First-principles data

LAK predicts that ordered Al0.5In0.5N (space group Cm) (remark: doubtful: it includes the strain energy of another functional's geometry) has a mixing enthalpy with respect to P63mc InN and P63mc AlN of 39.24 meV per atom.